Computed values

At the r2SCAN meta-GGA level, CrAsS2 (C2/m, #12) shows a mean distance from the As site to its 2 nearest neighbours of 2.521 Å.